First-principles data

Within r²SCAN+rVV10, the band of the O-H stretch of hydrogen-bonded OH bonded to Si (the lower in wavenumber of 2 such; one mode per cell) at the reacting site after the step O-H* + HfCl4 → O-HfCl3* + HCl on hydroxylated α-quartz SiO2(10-10) with 7.6 vicinal Si–OH per nm² (1.3 nm² cell) (remark: the product may have lower forms) is found to have an average length of the stretching bonds of 0.979 Å, a k∥ (Cartesian, interatomic, along the bond) of 41.5 eV/Å² and a hydrogen-bonded H···Cl separation of 2.19 Å.